Calculated properties

AuPdTi (I4mm, tetragonal) was studied in DFT (PBEsol), where its near-Fermi-level density of states (DOS, window half-width ≈ 0.2 eV) equals 0.518 states/eV per atom, its mean Fermi velocity ⟨vF⟩ equals 3.625 10⁵ m/s, its isotropic shear modulus μ (Hill approximation) equals 51.66 GPa, its Young's modulus E in the Hill approximation equals 141.8 GPa, its elastic stiffness c11 equals 210.0 GPa and its elastic stiffness c12 equals 194.1 GPa.